We ran LDA on a sheet of CrPI in R3m (1 monolayer) and found that its magnetization M is 0.67 μB per atom. When a (001)-oriented CoFe surface in Imma (7.9 Å thick) is calculated with PBE, the magnetization M is 2.23 μB per atom. When the (10-10) surface of CrGeTe2 in P-3m1 (3.6 Å film) is calculated with PBE, the magnetization M is 1.00 μB per atom. We ran rev-vdW-DF2 on nickel(II) metavanadate (NiV₂O₆) in C2/m and found that its magnetization M is 0.22 μB per atom. We ran PBE on a (0001)-oriented Fe₃Co₂ surface in R3̄m (12.3 Å thick) and found that its magnetization M is 2.29 μB per atom. When a (101) film of NiFe (slab thickness ca. 10 Å, Miller indices {111} referred to the underlying cubic lattice) is calculated with r²SCAN, the magnetization M is 1.81 μB per atom. In experiments on Fe (fcc, Fm-3m), the saturation moment per atom is 2.5 μB (film, metastable fcc, epitaxial, high-spin, lattice constant 3.65 A). When fcc Fe in Fm-3m is calculated with SCAN (remark: not the ground state), the magnetization M is 2.62 μB per atom. When MnFeNi2 in P4mm is calculated with PBE, the magnetization M is 1.01 μB per atom. When a (101̄0)-oriented alpha-cobalt metal surface in P6₃/mmc (10.6 Å thick) is calculated with RPBE, the magnetization M is 1.64 μB per atom. We ran LDA on a (110)-oriented CoAgAl₂ surface in P4/mmm (6.0 Å thick) and found that its magnetization M is 0.05 μB per atom. We ran r²SCAN on TiNbO₄ in I4̄m2 and found that its magnetization M is 0.13 μB per atom. When a (110)-oriented TiCrN₂ surface in P4/mmm (6.2 Å thick) is calculated with PBE, the magnetization M is 0.72 μB per atom. We ran HSEsol on a sheet of MnI2 in P-3m1 (2 layers) (remark: not the ground state) and found that its magnetization M is 1.67 μB per atom. As measured, CoPd (phase not stated) has a saturation moment per atom of 1.16 μB. We ran LDA on CoPd in R3̄m and found that its magnetization M is 1.06 μB per atom. We ran AM05 on CoCu in R-3m and found that its magnetization M is 0.78 μB per atom. When the (100) surface of Pd2Ni5 in C2/m (8.0 Å film) is calculated with PBEsol, the magnetization M is 0.61 μB per atom. When Co₃Pt₂Cu₃Al₈ in Pmm2 is calculated with LDA (VWN), the magnetization M is 0.04 μB per atom. When silver chromium disulfide (AgCrS₂) in R3m is calculated with PBEsol, the magnetization M is 0.75 μB per atom. When VPtSSe3 in Pm is calculated with LDA, the magnetization M is 0.15 μB per atom. We ran LDA (VWN) on a (0001) film of Ir2Ni (about 13 Å thick ({111} on the underlying cubic axes), with Pd for the outermost Ir) and found that its magnetization M is 0.14 μB per atom. We ran WC on the (11-20) surface of CoAg in R-3m (4.1 Å film) and found that its magnetization M is 0.94 μB per atom. We ran LDA on the (110) surface of MnCuZn2 in P4/mmm (7.7 Å film) and found that its magnetization M is 0.78 μB per atom. When a (100)-oriented TiVO₄ surface in Pmn2₁ (4.4 Å thick) is calculated with PBE, the magnetization M is 0.17 μB per atom. When a (001)-oriented PdNi₂ surface in C2/c (6.3 Å thick) is calculated with PBEsol, the magnetization M is 0.61 μB per atom.